DFT results

GGA-PBEsol predicts that tetragonal Co2HfIn2Ni2Zr (No. 115) has a net magnetic moment of 0.18 μB per atom.
HSE03 predicts that the tetragonal CrHf2N4Ti (100) surface (No. 119) (slab thickness = 6.6 Å) has a net magnetic moment of 0.44 μB per atom.
GAM gives monoclinic AuMnO3 (No. 11) (remark: not the ground state) a net magnetic moment of 0.80 μB per atom.
r2SCAN+rVV10 gives the trigonal Co2Fe7 (0001) surface (No. 164) (slab thickness = 7.3 Å) a net magnetic moment of 2.62 μB per atom.
HSE predicts that the monoclinic Ni2Pt (100) surface (No. 12) (slab thickness = 7.7 Å) (remark: doubtful: the cells may be in different spin or electronic states, so their differences needn't come from the stated change) has a net magnetic moment of 0.88 μB per atom.
r²SCAN gives the trigonal AgAlCo2 (11-20) surface (No. 156) (slab thickness = 5.4 Å) a net magnetic moment of 0.92 μB per atom.
HSE12s predicts that the ilmenite-type sodium manganese trichloride (10-11) surface (slab thickness = 21.6 Å) has a net magnetic moment of 1.00 μB per atom.
HSE predicts that the trigonal AuCo2CuSn4 (10-10) surface (No. 164) (slab thickness = 3.5 Å) (remark: doubtful) has a net magnetic moment of 0.49 μB per atom.